First-principles data

At the PET-OMAD-S (machine-learned potential) level, In6Al2N7As in Cm (remark: without LO-TO splitting) shows a maximum zone-center phonon frequency (no LO-TO splitting) of 719 1/cm.